DFT results

Crystal, Space group, Functional, Bulk modulus [GPa]
Ir₂RhCu intermetallic, "Pmm2, #25", PBEsol, 302
Zn₃Al intermetallic, "I4/mmm, #139", HSEsol, 83
GdPt₅Al₂ intermetallic, "I4/mmm, #139", r2SCAN, 186
LaTiRh2Zn, I-4m2, PBEsol, 123